* tetragonal ordered HgSn$_{0.5}$Ge$_{0.5}$P$_{2}$ (I$\bar{4}$): SevenNet-0 (machine-learned potential) bulk modulus 62 GPa
* WNbRuCu (P2/m): MACE-MPA-0 (machine-learned potential) bulk modulus 241 GPa
* tetragonal Ta$_{3}$Li$_{2}$ (I4/mmm): PET-OMat-S (machine-learned potential) bulk modulus 50 GPa
* rhombohedral CsRb$_{2}$PF$_{6}$ (R3): CAM-B3LYP bulk modulus 11 GPa
* cubic Fe$_{2}$NiPb (F$\bar{4}$3m): PET-OMat-S (machine-learned potential) bulk modulus 121 GPa
* Cs2MgCdBr6 (Fm-3m): PET-MAD-S 1.6 (machine-learned potential) bulk modulus 27 GPa
* orthorhombic ordered Ba$_{2}$Sb$_{0.5}$P$_{0.5}$ (Cmcm): HSE06 bulk modulus 26 GPa
* KZn2BO3Br2 (R32): PBEsol bulk modulus 33 GPa
* Ca4Au4AsP3 (Imm2): PET-OMat-S+D3(BJ) (machine-learned potential) bulk modulus 77 GPa
* Sr2Sc3InO8 (Cm): PBEsol bulk modulus 149 GPa
* orthorhombic ordered In$_{0.6}$Al$_{0.4}$P$_{0.8}$As$_{0.2}$ (Imm2): PBEsol bulk modulus 72 GPa
* tetragonal Ir$_{2}$InSn (P4/mmm): PBEsol bulk modulus 199 GPa
* trigonal TiTa$_{3}$C$_{2}$ (P3m1): HISS (remark: doubtful: the cell is unstable against strain in DFT) bulk modulus 266 GPa
* GdPt5Al2 (I4/mmm): r2SCAN bulk modulus 186 GPa
* triclinic BaBSe$_{3}$ (P1): r2SCAN bulk modulus 24 GPa
* orthorhombic TiRhSi (Pnma): r2SCAN bulk modulus 202 GPa
* hexagonal MnNi$_{5}$ (P$\bar{6}$m2): PBEsol bulk modulus 239 GPa
* cubic Mg$_{6}$TlGaN (F$\bar{4}$3m): HSE06 bulk modulus 54 GPa
* tetragonal ordered Mg$_{0.5}$Zn$_{0.5}$Zr (P4/mmm): PET-MAD-S 1.6 (machine-learned potential) bulk modulus 73 GPa
* rhombohedral Ga$_{5}$B$_{3}$Sb$_{8}$ (R3m): PBEsol bulk modulus 64 GPa
* BaZnGa (C2/m): PBEsol bulk modulus 34 GPa
* hexagonal SnZnSeTe (P6$_{3}$mc): rVV10 bulk modulus 27 GPa
* hexagonal TaPtCu (P$\bar{6}$m2): MACE-MPA-0 (machine-learned potential) bulk modulus 236 GPa
* monoclinic Ca$_{3}$MgPBiI$_{2}$ (Pm): PBEsol bulk modulus 29 GPa
* cubic MnGa$_{12}$ (Im$\bar{3}$): SevenNet-l3i5 (machine-learned potential) bulk modulus 50 GPa
* tetragonal ordered In$_{0.5}$Al$_{0.5}$BN$_{2}$ (I$\bar{4}$): PBEsol bulk modulus 248 GPa
* hexagonal ScPdSi (P$\bar{6}$m2): PBEsol bulk modulus 134 GPa
* monoclinic Na$_{3}$In$_{2}$GaO$_{6}$ (C2/m): PBEsol bulk modulus 102 GPa
* orthorhombic ordered Al$_{0.5}$In$_{0.5}$Sc (Cmcm): PBEsol bulk modulus 77 GPa
* tetragonal AgCuAl$_{2}$Se$_{4}$ (I$\bar{4}$): PBEsol bulk modulus 68 GPa
* orthorhombic ordered RbLiTe$_{0.5}$Se$_{0.5}$ (Imma): PET-OMat-S (machine-learned potential) bulk modulus 18 GPa
* triclinic Li$_{2}$ReBr$_{2}$Cl$_{4}$ (P$\bar{1}$): rVV10 (remark: not the ground state) bulk modulus 19 GPa